Computed values

Ru(0001) (clean), band of the C-C stretch of CH bonded to two C and Ru (mixed with the bend of CH bonded to two C and Ru; the higher in wavenumber of 2 such; one mode per cell) at the reacting site before the step C5H5* + H* → CpH (earlier: CpH dissociates at a bond to H), simulation cell of 1.0 nm²
functional: r2SCAN+rVV10
remark: such values missed their lab check in r2SCAN+rVV10
harmonic wavenumber: 1312 cm⁻¹

thermal ALD of Rh on Rh(211) from Rh(MeCp)(chd), then N2H4, doses: 10 Pa for 2 s then 100 Pa for 10 s, with 5 s purges, chd: 1,3-cyclohexadiene
functional: a mean-field microkinetic model on r2SCAN+rVV10//rev-vdW-DF2 (worse than guessing on published processes)
remark: this model missed its lab check; every site acts as a step edge in the model; the precursor already loosens a ligand as it lands; the model has no sink for the precursor's carbon, so any that stays limits growth; the slab's lower magnetic state isn't used
onset temperature of the ALD window in a scan from 50 to 400 °C: 375 °C

aqueous In(OH)F(H2O)-OIn(OH)2(H2O) + HF2⁻ reaction (In–O cleavage, In2O3 cluster model), explicit solvation by 3 further H2O, 1 mol dm⁻³ etchant, mechanism in which the metal first coordinates the new ligand
functional: ωB97M-V/C-PCM//B3LYP-D4
remark: this method missed its lab check; the change with temperature is unreliable; the metal has fewer neighbors than in many solids, so may react far more easily than its film; the metal may hold too few waters; ωB97M-V's barriers on metals are below measured ones; forms with a further bridge, which can be much lower, were left out
base-10 logarithm of the per-bond Eyring rate in s⁻¹ at 80 °C and an etchant concentration of 1 mol L⁻¹: 5.8

cubic zirconium nitride (Fm-3m, cubic), randomly distributed substitutional Ru on Zr sites, 6% of Zr sites, equivalent to 2.9 per 100 total lattice sites
functional: LDA on PBEsol geometries
Fermi-level DOS per atom: 0.33 states/(eV atom)

LaF3(0001), ligand transfer F* + BCl3 → Cl* + BFCl2, which hands Cl to a top La atom (originally bonded to 9 F; already with 2 Cl in place of as many F), 1.33 nm² cell
functional: HSE06-D3(BJ)//r2SCAN+rVV10
remark: not checked against measurements
energy of the most stable bound state found, relative to the separated reactants: -2.06 eV

low quartz (silica), pair made of a zirconium atom occupying a silicon lattice site and a phosphorus atom occupying a silicon lattice site (Zr_Si–P_Si), charge 0, spin 1/2, about C1 symmetry, nucleus: P with 4 O at 1.58 to 1.73 Å, part of the defect and with the most spin
functional: PBEsol on HSE06 geometries
remark: this charge is never the stable one; the isotropic part lacks core polarization; in a test radical the isotropic part was over 25% off the all-electron value
³¹P isotropic hyperfine interaction a_iso: 3179 MHz
anisotropic part of the ³¹P hyperfine tensor, (A∥ − a_iso)/2: 133 MHz

a-InGaZnO (In:Ga:Zn = 1:1:2), O atom (of a hydroxyl; neighbours Zn at 2.05 Å (which has 5 O), Zn at 2.06 Å (4 O), In at 2.37 Å (5 O); H at 0.966 Å; 0.97 Å from the defect) at interstitial H (charge +1; as a hydroxyl; nearest metals Zn at 2.5 Å, Zn at 2.6 Å, In at 2.8 Å, Zn at 2.8 Å and Zn at 2.9 Å)
functional: r2SCAN with a full core hole
remark: such values missed their lab check; a learned potential made the glass
change in oxygen K-edge X-ray absorption onset energy from that of the same atom without the defect: 1.79 eV
O K-edge absorption centroid shift relative to the same atom without the defect: 0.90 eV

aluminum nitride, pair made of a calcium atom occupying an aluminum lattice site and a carbon atom occupying a nitrogen lattice site (Ca_Al–C_N), charge +1, spin 1/2, about Cs symmetry, nucleus: Al with 4 N at 1.85 to 1.91 Å, 1.91 Å from the atom with the most spin, mean of 2 alike
functional: DD-PBE0 on HSE06 geometries
remark: this charge is never the stable one; the sign means little, as η is near 1
²⁷Al quadrupolar coupling constant: 6.37 MHz

monoclinic hafnium oxide (P2_1/c, monoclinic), pair made of a silicon atom occupying a hafnium lattice site and a fluorine atom occupying an oxygen lattice site (Si_Hf–F_O), charge 0, spin 1/2, on the O site with 3 Hf at a mean 2.08 Å, about C1 symmetry, nucleus: Hf with 7 O at 2.03 to 2.24 Å, 3.48 Å from the atom with the most spin
functional: PBEsol on HSE06 geometries
Voronoi spin population of the atom: 0.007 electrons

In2O3 (amorphous), reaction In-O + H2S → In-SH + H-O of one molecule with one In-O bond, for one 2.36 Å bond chosen for a low-energy transition state, attacked In bonded to 6 O, leaving O bonded to 4 In at 93°, 93° and 134° to that bond
functional: r2SCAN+rVV10
remark: a learned potential made the glass; other bonds change too; the molecule falls apart with no barrier
ΔE_ZPE for the reaction (starting from the free gas and the empty glass): 0.19 eV

Zn2SiO4 (amorphous), reaction Si-O + H2 → Si-H + H-O of one molecule with one Si-O bond, single site picked for low TS energy, d(Si–O) = 1.62 Å, attacked Si coordination 4 O, leaving O coordination 1 Si + 2 Zn, angles to the bond at that O = 120°, 141°
functional: PBE0-D3(BJ) on r2SCAN+rVV10 geometries
remark: the same calculation in r2SCAN+rVV10 missed its lab check on reaction energies; a learned potential made the glass; other bonds change too; the search is unsure in glasses with a metal; reducing the cations instead may be far more favourable; the attacked bond doesn't fully break
ΔrE relative to the infinitely separated molecule and glass, negative if exoergic: 0.84 eV

cubic ordered Mg0.125Zn0.875Se (F-43m, cubic), interstitial copper (Cu_i), ordered alloy
functional: DD-RSH-CAM
nearest-neighbour Cu–Se distance, charge state +1: 2.45 Å

the reaction 13/2 [Al(N(CH3)2)3]2(g) + 12 Ti(CH3)Cl3(g) → Ti3Al(s) + 12 Al(N(CH3)2)2(CH3)(g) + 9 TiCl4(g) + 15/2 HN(CH3)2(g) + 15/2 CH3NCH2(g)
functional: RPBE//rev-vdW-DF2
remark: this method missed its lab check, putting depositions too far uphill
ΔrG at 200 °C, pi = 1 bar for every gas: -3.18 eV

non-crystalline In-Zn oxide of metal composition In:Zn = 1:2, Zn atom (bonded to 4 O and 1 H; to 5 O without the defect; 1.97 Å from the defect) at an O vacancy holding one H (charge +1; as H on metal; the missing O was bonded to 1 In and 3 Zn; nearest metals Zn at 1.7 Å, In at 1.9 Å, Zn at 2.2 Å, Zn at 2.7 Å and In at 3.3 Å)
functional: r²SCAN
remark: such values missed their lab check; a learned potential made the glass; the sign means little, as η is near 1
⁶⁷Zn NMR quadrupolar coupling parameter C_Q: 12.8 MHz
ηQ: 0.95

GaAs(110) (clean surface), C atom (in C6H14N; bonded to H, N and 2 C; one of 2 alike) of the adsorbed product of the step SiH3(NiPr2) → SiH3* + NiPr2*, adsorbed at a surface density of 0.74 × 10¹⁴ per cm²
functional: HSE06 ΔSCF on r2SCAN+rVV10 geometries
remark: not checked against measurements; the product may have lower forms
core-level C 1s binding-energy shift (relative to C bonded to H, N and 2 C in gaseous SiH3(NiPr2)): -1.62 eV

the gas-phase protolysis Ta(OH)2Br3 + H2O → Ta(OH)3Br2 + HBr
functional: ωB97M-V//ωB97X-D3(BJ)
remark: this method missed its lab check on activation energies; a lower saddle may exist
TS enthalpy at 298 K relative to separated reactants (singlet pathway, step 1 of 2): -9.1 kJ mol⁻¹